First-principles data

amorphous-phase Y2Si2O7, one H2 molecule
functional: r²SCAN on r²SCAN+rVV10 geometries
remark: not checked against measurements; a learned potential made the glass; in some cells a lower path may be missing
overall permeation barrier along the optimal minimum-energy path (MEP) through the glass, referenced to the isolated gas species (5-cell median): 1.52 eV
overall diffusion barrier along the optimal minimum-energy path (MEP) through the glass, referenced to the lowest-energy site (5-cell median): 1.49 eV

amorphous-phase GeO2, one N2 molecule, at one cell's bottleneck, in a ring of 11 Ge and 11 O atoms, centred 1.72 Å from the nearest atom of the undisturbed glass, closest contact N to O 2.57 Å
functional: r²SCAN+rVV10
remark: not checked against measurements; a learned potential made the glass; the top is approximate, as no saddle converged
permeation barrier (highest point on the lowest-barrier path through the glass, relative to the free gas): 1.25 eV
diffusion activation energy ED (maximum along the most favourable pathway through the glass, measured from the most stable site): 1.51 eV
zero-point energy (ZPE) correction to the energy barrier for permeation: 0.05 eV